compound, system, method, remark, result
ZrO2 (polar orthorhombic Pca2₁) doped with Sr on 3.12% of the cation sublattice and charge-balanced by vacancies on 1.56% of O sites, "film orientation (001), biaxial strain -1%, one Zr31SrO63 SQS, switching path: uniform, via Pbcm, oxygen through the cation planes", DFT-PBEsol, not checked against measurements, ferroelectric switching energy barrier 132.9 meV per formula unit; energy difference between the reversed and initial states at fixed dopant positions -0.1 meV per formula unit; switched charge density along c divided by two (Ps) 63.8 μC cm⁻²
low-density a-InGaZnO4 model with ρ = 4.75 g·cm⁻³, "O atom (bonded to 2 In and 1 Zn at 1.95 to 2.06 Å), non-defective cell, melt-quench realization 3", r2SCAN with semicore states, such values missed their lab check; a learned potential made the glass, electric quadrupole coupling constant C_Q of the O-17 nucleus 5.39 MHz